formula, space group, system, theory, result
modified-fluorite RuO2, -, "S-on-O substitution, substituted fraction x = 1/32", r2SCAN, lattice constant a 4.869 Å; mean distance from the doped site to its 3 nearest neighbours 2.130 Å; change in volume per atom 1.905 %
Al7As2Sb5, "Cm, No. 8", -, r2SCAN, lattice constant a 7.393 Å; lattice constant b 4.269 Å; lattice constant c 24.56 Å
orthorhombic perovskite ZnGeO3, -, "Bi-on-Ge substitution, substituted fraction x = 1/8", r2SCAN, lattice constant a 5.153 Å; lattice constant b 7.469 Å; lattice constant c 5.058 Å; mean distance from the doped site to its 6 nearest neighbours 2.168 Å; change in volume per atom 5.035 %
FeB-type TiSi, Pnma, "Pt substituting for Si, 1 in 16", r2SCAN, lattice constant a 6.553 Å; lattice constant b 3.649 Å; lattice constant c 5.006 Å; mean distance from the doped site to its 9 nearest neighbours 2.612 Å; change in volume per atom 1.508 %
Sc4GeTe3, Cmmm, "I substituting for Te (site 2 of 2), 1 in 12", r2SCAN, lattice constant a 8.291 Å; lattice constant b 11.64 Å; lattice constant c 4.078 Å; mean distance from the doped site to its 6 nearest neighbours 3.034 Å; change in volume per atom 0.486 %
AgAl, Fd-3m, "Zn substituting for Al, 1 in 16", r2SCAN, lattice constant a 8.070 Å; mean distance from the doped site to its 12 nearest neighbours 2.851 Å; change in volume per atom -0.259 %
Ir3TbB2, "P6/mmm, No. 191", "S-on-B substitution, substituted fraction x = 1/12", PBEsol, lattice constant a 5.409 Å; lattice constant c 3.172 Å; mean distance from the doped site to its 6 nearest neighbours 2.387 Å; change in volume per atom 1.761 %
Ga3In4N7, "Cm, No. 8", "C-on-N substitution (site 6 of 7), substituted fraction x = 1/21", r2SCAN, lattice constant a 5.850 Å; lattice constant b 3.378 Å; lattice constant c 19.66 Å; mean distance from the doped site to its 4 nearest neighbours 2.140 Å; change in volume per atom 0.313 %
GeS2, I-42d, "Cu substituting for Ge, 1 in 10", r2SCAN, lattice constant a 5.703 Å; lattice constant c 8.767 Å; mean distance from the doped site to its 4 nearest neighbours 2.210 Å; change in volume per atom -1.603 %
Zn2BaGeSi, "I4mm, No. 107", -, r2SCAN, lattice constant a 4.520 Å; lattice constant c 10.27 Å
Ni2Co2Fe, "I4mm, No. 107", "Au-on-Ni substitution (next to 4 Fe and 8 Ni), doped with 10% gold", r2SCAN, lattice constant a 2.499 Å; lattice constant c 17.89 Å; mean distance from the doped site to its 12 nearest neighbours 2.584 Å; change in volume per atom 2.834 %
WLiFrO4, "I-4, No. 82", -, r2SCAN, lattice constant a 5.979 Å; lattice constant c 8.383 Å
Sn2Pd9Hf, "P4/mmm, No. 123", -, r2SCAN, lattice constant a 3.995 Å; lattice constant c 11.99 Å
Ga16As11SeSb4, "P1, No. 1", -, r2SCAN, lattice constant a 10.06 Å; lattice constant b 10.06 Å; lattice constant c 10.07 Å
AgRbH2Br4, "I222, No. 23", -, HSE06, lattice constant a 6.301 Å; lattice constant b 8.325 Å; lattice constant c 9.011 Å; density 3.618 g/cm³; mean distance to the nearest neighbour 2.067 Å; shortest distance between two atoms 1.704 Å
Ba4GaTaO8, Cmmm, "Rb substituting for Ba (site 1 of 2), 25% Rb", r2SCAN, lattice constant a 5.718 Å; lattice constant b 13.51 Å; lattice constant c 5.740 Å; mean distance from the doped site to its 9 nearest neighbours 2.874 Å; change in volume per atom 1.008 %